First-principles data

Within DFT-r2SCAN, BaSr₃Ti₄O₁₂ [P4/mmm] is found to have a ρ_calc of 5.36 g/cm3, a decomposition energy (negative if stable) of 4 meV per atom and an E_coh of 6.45 eV/atom.
Within DFT-r2SCAN, Pd₇Au₅ [C2/m] is found to have a modulus of rigidity of 37 GPa and a modulus of elasticity of 104 GPa.
Within DFT-r2SCAN, Fe15Pt40In [P1] is found to have an E_form of -0.2 eV/atom.
AlSiCN [P3m1] was studied in DFT-r2SCAN, where its E_form equals -0.9 eV/atom.
Sr₃Ni₆As₄P₂ [Immm] was studied in DFT-r2SCAN, where its E_form equals -0.8 eV/atom.
Within r2SCAN+U, scaled to measurement, SrPdTeO6 [P312] (ion: Mn2+, site: Sr) is found to have a Mn²⁺ emission energy (r2SCAN+U) of 2.67 eV.
Within r2SCAN+rVV10, Rb3GaSb2 [Ibam] is found to have a K_0 of 15 GPa.
In the lab, Zr3Co (Cmcm) shows a density of 7.07 g/cm³ (PuBr3 (BRe3) type). Within DFT-r2SCAN, Zr3Co [Cmcm] is found to have a ρ_calc of 6.93 g/cm3, a decomposition energy (negative if stable) of 24 meV per atom, an E_coh of 5.58 eV/atom and a DOS(E_F) of 0.99 per eV per atom.